DFT results

An ordered monolayer of the phosphonic acid C10H6F17O3P (R-PO(OH)2 → RPO3H* + ½ H2, R = 1H,1H,2H,2H-perfluorodecyl) on adsorbate-free W(110) surface (2.83 molecules per nm², 1 per cell) was studied in rev-vdW-DF2 (remark: this kind of calculation missed its lab check; such changes were mostly too negative), where its ΔΦ equals -1.79 eV.
Co on Fe's site in bcc Fe (Im-3m) was studied in RPBE (remark: this method missed its lab check), where its ΔEf at a hydrostatic volume change ΔV/V0 = -1.5% equals 23 meV, its ΔEf at a hydrostatic volume change ΔV/V0 = +1.5% equals -23 meV, its change in defect formation energy at -2% biaxial strain in the (110) plane equals 36 meV, its change in defect formation energy at +2% biaxial strain in the (110) plane equals -33 meV, its formation energy change ΔE_form (uniaxial stress ∥ [100], -1% strain) equals 4 meV and its formation energy change ΔE_form (uniaxial stress ∥ [100], +1% strain) equals -5 meV.
Within ωB97M-V/SMD//B3LYP-D4 with 12 explicit outer waters plus a DLPNO-CCSD(T) correction found without them, NH3 binding to [Pt(NH3)3(H2O)]²⁺ in water (giving [Pt(NH3)4]²⁺ + H2O) (remark: the same calculation in ωB97M-V/SMD missed its lab check; the method's mean absolute error on like measurements is 2.3 log units) is found to have a base-10 logarithm of the binding constant K at 25 °C of 11.0.
wurtzite AlN with Mg on 16.7% of the cation sites and Ta on 8.33% of the cation sites ((0001) film at -1% biaxial strain, one quasi-random Al36Mg8Ta4N48 cell, uniform polarization reversal through the layered hexagonal structure) was studied in r2SCAN+rVV10, where its saddle-point volume per cation site equals 19.24 Å3, its c/a at the transition state equals 1.424 and its computed energy gap (at the transition state) equals 0.76 eV.
the gas-phase reaction AlF3(NCMe) → AlF3 + MeCN (NCMe: acetonitrile) was studied in r2SCAN-D4//PBE0-D3(BJ) (remark: this method missed its lab check), where its bond strength as the dissociation enthalpy at T = 298 K equals 135.4 kJ mol⁻¹.
gaseous Zn(C2H5)F (10 Pa in 100 Pa of N2) was studied in unimolecular rate theory on ωB97M-V//PBE0-D3(BJ) (remark: this method missed its lab check on main-group rates), where its common logarithm of the total one-step unimolecular decomposition rate constant, in s⁻¹, at 100 °C equals -19.6, its common logarithm of the total one-step unimolecular decomposition rate constant, in s⁻¹, at 200 °C equals -12.7, its common logarithm of the total one-step unimolecular decomposition rate constant, in s⁻¹, at 300 °C equals -8.1, its common logarithm of the total one-step unimolecular decomposition rate constant, in s⁻¹, at 400 °C equals -4.8 and its decomposition temperature at a total one-step unimolecular rate of 0.01 s⁻¹ equals 515 °C.
Within DD-r2SCAN, Re_Ga in gallium nitride (net spin 0 μB at charge +4 and 1 μB at charge +3) (remark: an unsure charge correction) is found to have a (4+/3+) transition level above the valence band of 0.36 eV and a (4+/3+) transition level below the conduction band of 3.33 eV.
Within DFT (r2SCAN), a Zn atom (bonded to 4 O at 1.90 to 2.10 Å) in amorphous oxide with a metal composition of In:Ga:Zn = 1:3:6 (defect-free, quenched sample 2) (remark: such values missed their lab check; a learned potential made the glass) is found to have a C_Q(⁶⁷Zn) of 25.3 MHz and an asymmetry ηQ of the quadrupole coupling tensor of 0.28.
An O atom (bonded to 2 In and 1 Zn; 3.22 Å from the defect) at interstitial H (charge -1; as H on metal; nearest metals In at 1.8 Å, Zn at 2.2 Å, Zn at 2.5 Å, Zn at 3.2 Å and In at 3.3 Å) in amorphous oxide with a metal composition of In:Ga:Zn = 5:1:6 was studied in DFT (r2SCAN) (remark: such values missed their lab check; a learned potential made the glass; usually not the lowest form at this charge), where its NQCC C_Q for ¹⁷O equals 3.10 MHz and its asymmetry ηQ of the quadrupole coupling tensor equals 0.75.
Within DFT (PBEsol), polar orthorhombic HfO2 (space group Pca2_1) with 12.5% of the cations replaced by La and 6.25% by W (stress-free, one quasi-random Hf26La4W2O64 cell) (remark: not checked against measurements) is found to have an a of 5.312 Å, a b lattice parameter of 5.099 Å and a cell parameter c of 5.120 Å.
Within r2SCAN with HSE06 band edges, manganese on the carbon site in 3C-SiC (F-43m, #216) (under the most favourable growth conditions for the dopant, Δμ_Mn = -0.66 eV and Δμ_C = -0.46 eV relative to the elemental phases) (remark: an unsure finite-size correction; not checked against measurements) is found to have a defect formation energy of the +3 charge state for EF at the valence band edge of 2.94 eV.
Within RPBE ΔSCF on r2SCAN+rVV10 geometries, a C atom (bonded to 3 H and C; C-C 1.52 Å) of intact adsorbed Ru(EtCp)2 on bare Ir(111) (coverage 0.98 per nm²) (remark: its lab check passed, but had no case like this; partly dissociated, with a bond stretched by over 18%; at best metastable, as a reacted form is lower; the hole is probably overscreened in this small cell) is found to have a C 1s core-level binding energy relative to EF (calibrated against one experimental peak) of 284.72 eV.